LiHf₂VF₁₁ [C2/m] by r2SCAN+U => magnetic moment per atom 0.00 μB/atom
TbAlTeO₆ [P312] by r2SCAN shifted to the HSE06 gap => long-wavelength limit of the optical refractive index n∞ 1.83, ion-clamped dielectric constant 3.35, 589 nm refractive index 1.85, long-wavelength birefringence 0.030, Δn at 589 nm 0.032, Abbe number (νd) 53
BaPr₂FeS₅ [I4/mcm] by r²SCAN => K/μ 1.75, vl 4.82 km s⁻¹, speed of sound (transverse waves) 2.75 km s⁻¹, Debye sound velocity vD 3.05 km s⁻¹, θ_Debye 316 K, minimum lattice contribution to the thermal conductivity 0.70 W/mK
Heusler Pd₂TiAl by r²SCAN => ε2^inter(0.5 eV) 38, ε2^inter(0.75 eV) 44, ε2^inter(1 eV) 30, ε2^inter(1.25 eV) 20, ε2^inter(1.5 eV) 21, ε2^inter(2 eV) 14